DFT results

formula, space group, case, method, remark, result
wurtzite gallium(III) nitride, "P6₃mc, #186", "Ga-site Cu (Cu(Ga)), charge 0, spin 1, about Cs symmetry, nucleus: Ga with 4 N at 1.94 to 1.95 Å, 3.23 Å from the atom with the most spin, mean of 2 alike", PBEsol on HSE06 geometries, -, ⁶⁹Ga nuclear quadrupole coupling eQV_zz/h -3.69 MHz; net spin within the atom's Voronoi cell 0.002 electrons
amorphous Al₂O₃ with 7.2 OH/nm², -, "reaction [C5H7O2]* + Ru(EtCp)2 → EtCp* + [C5H7O2]Ru(EtCp)* (Ru(EtCp)2 = bis(ethylcyclopentadienyl)ruthenium) at a full inhibitor layer of acetylacetone (enol) (bound by Hacac + OH* → C5H7O2* + H2O; 3.6 per nm²), less one molecule per cell,, 1.11 nm² supercell, gas pressure 10 Pa", transition-state theory on r2SCAN+rVV10, "not checked against measurements; from a constrained structure, not a true saddle; one patch of a glass that a learned potential made; the final products' energy is unknown; the slab has a lower form; with estimated vibrations", "log10(net TOF / s⁻¹) at 150 °C, without competing reactions -66.7; log10(net TOF / s⁻¹) at 250 °C, without competing reactions -54.5; log10(net TOF / s⁻¹) at 350 °C, without competing reactions -46.1"
bare Ir(111) facet, -, "reaction Me* + H* → CH4 (ligand's removal by adsorbed hydrogen; following CH4 → Me* + H*), in-plane supercell area 1.02 nm²", r2SCAN+rVV10, -, ZPVE correction to the activation barrier -0.04 eV; difference in zero-point energy between the separated products and the reactant state (products minus reactant) 0.05 eV
bilayer of WSSe (S-W-Se from the bottom) on WSSe (Se-W-S from the bottom) midway between AbA BaB and AbA CbC stacking, -, "stacking notation starts at the bottom, capitals mark anions", optB86b-vdW, not checked against measurements; sensitive to the choice of valence shells, stacking energy relative to AbA BaB 18.73 meV per unit cell; interlayer separation measured between the facing planes of atoms 3.171 Å
the Si adatom on Si-terminated C54 TiSi2(011), -, "top atoms shifted to the lowest form found in the cut's own cell, with a the shortest axis and c the longest", r2SCAN + transition-state theory with r2SCAN vibrations, this method missed its lab check on pure metals' adatoms; its lowest form is Si vacancy plus 2 × Si adatom; a lower path may exist; this form of the face wouldn't be stable in equilibrium, log10[Dd (cm²/s)] across [-100] at T = 300 °C -11.9
D022 vanadium trialuminide, -, D0_22 structure, r²SCAN, not checked against measurements, electron-phonon coupling strength λ 0.0865; electron–phonon transport coupling parameter λtr for current along a 0.0859; λtr along the c axis 0.0966; logarithmic average phonon frequency ω_log 35.8 meV
hexagonal lanthanum(III) oxide, -, "complex of a vacancy on the O sublattice and a vacancy on the O sublattice (V(O)–V(O)), charge -2, spin 1, on the O site with 6 La at a mean 2.73 Å and the O site with 4 La at a mean 2.39 Å, about Cs symmetry, nucleus: La with 6 O at 2.34 to 2.73 Å, 6.73 Å from the atom with the most spin, mean of 2 alike", PBEsol on HSE06 geometries, "hardly checked against measurements for such a metal; the orbital term is left out, and may be large; the isotropic part lacks core polarization", A_iso(¹³⁹La) 8.14 MHz; anisotropic HF constant b of ¹³⁹La (defined by A∥ = a + 2b) 0.43 MHz
amorphous In-Zn oxide (In:Zn = 1:1), -, "Zn atom (bonded to 4 O; 3.48 Å from the defect) at an O vacancy holding one H (charge -1; as H on metal; the missing O was bonded to 2 In and 1 Zn; nearest metals In at 1.9 Å, Zn at 2.1 Å, In at 2.2 Å, In at 3.2 Å and Zn at 3.6 Å)", LAK on r2SCAN geometries, "such values missed their lab check; a learned potential made the glass; the structure isn't a minimum in HSE06; it may ionize in a larger cell; metals trap two of the electrons, and in HSE06 such forms are almost never as stable as charge +1", ⁶⁷Zn NMR quadrupolar coupling parameter C_Q 12.1 MHz